Simulation summary

[DFT-r2SCAN] Mn2Pd2PtAu2 [C2/m, No. 12]: quadrupole coupling size (Pd) = 54.0 MHz, highest NQR line (Pd) = 16.2 MHz
[r2SCAN+rVV10] Rb2CaNpTe4 [P2/m, No. 10]: band centre from the valence band top (filled shells, Te 5s) = -9.92 eV, electrons per atom (filled shells, Te 5p) = 4.9, band centre from the valence band top (filled shells, Te 5p) = -1.50 eV